Calculated properties

Zn-doped Σ3 (111)[1-10] symmetric tilt grain boundary of fcc Ir, one segregated atom for every 0.77 nm² of boundary; RPBE (remark: only its sign in r2SCAN was checked against measurements); Rice-Wang change in the work of separation per solute atom (negative if embrittling) (solute at its most stable site on either fracture surface): -0.46 eV
rutile SnO2 (space group P42/mnm), Hg on Sn's site, charge 0, spin 1, about D2h symmetry, nucleus: Sn with 6 O at 2.04 to 2.07 Å, 3.75 Å from the atom with the most spin, mean of 4 alike; PBEsol on HSE06 geometries (remark: the isotropic part lacks core polarization); isotropic ¹¹⁹Sn hyperfine coupling a: -4.57 MHz; axial ¹¹⁹Sn hyperfine coupling b (A∥ = a + 2b): -2.55 MHz
amorphous oxide with a metal composition of In:Ga:Zn = 2:1:3, O atom (neighbours Zn at 1.98 Å (which has 4 O), Ga at 2.05 Å (4 O), In at 2.12 Å (6 O), Zn at 2.13 Å (5 O); 2.41 Å from the defect) at interstitial H (charge -1; as H on metal; nearest metals Ga at 1.6 Å, In at 1.9 Å, Zn at 2.7 Å, Zn at 3.0 Å and Ga at 3.2 Å); LAK on r2SCAN geometries (remark: such values missed their lab check; a learned potential made the glass; usually not the lowest form at this charge); quadrupole coupling C_Q of ¹⁷O: 3.81 MHz; field-gradient asymmetry η: 0.27
hydroxylated α-Al2O3(0001) with 15.3 bridging OH/nm², reaction O-AlMe(OiPr)* + O3 → O-Al(OiPr)(CH2-OOOH)* (oxidant's insertion; following O-H* + AlMe2(OiPr) → O-AlMe(OiPr)* + CH4; the grafted Al is bonded to one O and one OH of the surface), slab model with a 1.37 nm² lateral cell; HSE06-D3(BJ)//r2SCAN+rVV10 (remark: not checked against measurements; an electron probably moves on adsorption; its electronic state is in doubt; the surface has already gained unpaired spins); adsorption energy before reaction (negative if bound): -0.89 eV
amorphous InGaZnO4 of low density (5.24 g/cm³), O atom (bonded to 2 In and 2 Zn; 3.53 Å from the defect) at an O vacancy with one H 2.3 Å away (charge +1; as H on metal; the missing O was bonded to 1 In, 1 Ga and 1 Zn; the metals nearest to the vacant site are In at 2.1 Å, Zn at 2.4 Å, Ga at 3.3 Å, In at 3.5 Å and Zn at 3.7 Å); r2SCAN (remark: such values missed their lab check; a learned potential made the glass; includes a lasting rearrangement of the glass); quadrupole coupling C_Q of ¹⁷O: -1.75 MHz; field-gradient asymmetry η: 0.56
WC (tungsten carbide) (space group P-6m2), rhenium impurity atoms dissolved, Δμi ≤ 0 and vacancy E_f ≥ 0 as the only bounds on the rich limits, no limits from other compounds; PBEsol on r2SCAN geometries (remark: not checked against measurements); equilibrium activation energy of diffusion as an interstitial, from its most stable site (W-rich): 13.03 eV; equilibrium activation energy of diffusion as an interstitial, from its most stable site (C-rich): 13.53 eV
α-quartz SiO2(0001) with 9.7 geminal silanols per nm², then modified (added HCl: 4.2 per nm²), recoil ejection of HCl from the surface, kick along the outward normal to the group HCl as a whole, which has no covalent bonds to the surface and whose H lies 0.93 Å below the highest atom, 1.44 nm² cell at 0 K, one trajectory after a recoil of 0.381 eV; r2SCAN molecular dynamics (remark: may be off, as the trajectory didn't conserve energy well); kinetic energy of the HCl along the normal (at 314.8 fs): 0.12 eV; kinetic energy of the HCl along the normal (at 383.8 fs): 0.08 eV
hexagonal wurtzite Al0.67Sc0.33N(0001) slab between the Ti-terminated (111) surfaces of two TiN electrodes shorted together, 8 cation planes thick, ordered alloy with zigzag chains of the rarer cation, rock-salt TiN strained to fit the film, abrupt single-domain model, with Al in place of all the outermost cations at its top interface, polarized toward the top interface; TASK on r2SCAN+rVV10 geometries (remark: not checked against measurements; the electrode is strained by up to 5.6%); out-of-plane electric field in the film (negative if it opposes the polarization): 7.1 MV/cm
amorphous oxide with a metal composition of In:Ga:Zn = 1:1:2, O atom (bonded to 2 In, 1 Ga and 1 Zn; to 1 In, 1 Ga and 1 Zn without the defect; 3.80 Å from the defect) at interstitial H (charge -1; as a hydroxyl; nearest metals Zn at 2.4 Å, In at 2.6 Å, In at 2.7 Å, Ga at 2.9 Å and Zn at 2.9 Å); r2SCAN (remark: such values missed their lab check; a learned potential made the glass; it may ionize in a larger cell; metals trap two of the electrons, and in HSE06 such forms are almost never as stable as charge +1; includes a lasting rearrangement of the glass); quadrupole coupling C_Q of ¹⁷O: 2.90 MHz; field-gradient asymmetry η: 0.89
Al8SbAs7 (space group F-43m), P interstitial, atomically ordered alloy; HSE06; distance from the P atom to its nearest neighbour, Al (charge +1): 2.24 Å; distance from the P atom to its nearest neighbour, As (charge 0): 2.25 Å; distance from the P atom to its nearest neighbour, Al (charge -1): 2.26 Å
gaseous Zr(OH)2, name: dihydroxozirconium; binary-encounter-Bethe (BEB) theory on G0W0 levels//ωB97X-D3(BJ) (remark: not checked against measurements; a ground state's spin is unsure); peak total electron-impact ionization cross section: 10.3 Å²; electron energy at the peak of the ionization cross section: 72 eV
a-InZnO (In:Zn = 1:3), O atom (bonded to 2 In and 2 Zn; to 2 In and 1 Zn without the defect; 3.83 Å from the defect) at interstitial H (charge +1; as a hydroxyl; nearest metals Zn at 2.3 Å, Zn at 2.4 Å, Zn at 2.5 Å, Zn at 2.8 Å and In at 3.3 Å); r2SCAN (remark: not checked against measurements; a learned potential made the glass; includes a lasting rearrangement of the glass; without the cell's charged background, about 0.2 eV higher per unit of positive charge; with the core hole its sign may differ); initial-state O 1s binding-energy shift (relative to its element's mean in the defect-free film): -0.01 eV; initial-state O 1s binding-energy shift (relative to the same atom without the defect): 0.46 eV
gaseous W(CO)5(SMe2)⁺, doublet, cation of: pentacarbonyl(dimethyl sulfide)tungsten; ωB97X-D3(BJ); Hirshfeld charge on the W atom: 0.11 e; least positive Hirshfeld charge on one carbonyl ligand: 0.05 e; most positive Hirshfeld charge on one carbonyl ligand: 0.15 e; Hirshfeld charge on the dimethyl sulfide ligand: 0.41 e; Hirshfeld spin population on the W atom: 0.60; lowest Hirshfeld spin population on one carbonyl ligand: 0.00
additional antimony atom in the amorphous ZrB2 matrix, largest-void insertion with ionic relaxation, mean of the per-site values; PBEsol on r2SCAN geometries (remark: not checked against measurements; a learned potential made the glass); solution energy (against bulk Sb): 1.85 eV
GaSb (space group F-43m) doped with 5.5×10²⁰ cm⁻³ Si occupying 3.12% of the Sb sublattice, neutral dopants in a periodic supercell, lattice constants fixed at the undoped r2SCAN+rVV10 values, without SOC; r2SCAN (remark: not checked against measurements); Fermi level below the valence band edge (undoped host with as many holes in jellium): 0.253 eV
bilayer of GaSe-type In2SeTe (Se-In-In-Te from the bottom) on GaSe-type In2SeTe (Te-In-In-Se from the bottom) with its upper layer shifted 5/6 of the cell's long diagonal from AbbA AccA stacking, sites lettered from the bottom, anions in capitals, AbbA BaaB is at 1/3; r2SCAN+rVV10 (remark: not checked against measurements); energy relative to AbbA BaaB stacking: 68.00 meV per unit cell; interlayer spacing between the facing atomic planes: 3.553 Å